{"compound": "Si(100)-2×1 with both atoms of every dimer capped by a single H", "system": "reaction Si-H* + SiMe3(OEt) → Si-SiMe3* + EtOH (ligand exchange on a hydrogen-ended surface), surface supercell of 1.18 nm²", "method": "r2SCAN+rVV10", "Si–Si distance for the bond formed in the reaction, in the product [Å]": 2.37}